formula	symmetry	theory	calculated minimum direct band gap [eV]
trigonal ordered Cs0.5K0.5Te0.5Se0.5	P3m1, #156	mTASK	2.299